Computed values

We ran r2SCAN+rVV10 on an S atom (in SH; bonded to H, and to 2 Ga of the surface) of reacted H2S (split into SH (on Ga) and H (on O)) on adsorbate-free β-Ga2O3(010) (surface coverage 0.73 nm⁻²) (remark: the surface is metastable, as it has a lower form; other products may be lower) and found that its internuclear distance of the sulfur-hydrogen bond is 1.35 Å, its closest S–Ga contact distance to the surface is 2.34 Å, its maximum bond length r_max(S–Ga_surf) is 2.41 Å and its vertical distance above the highest heavy atom of the adsorbate-free surface is 1.6 Å.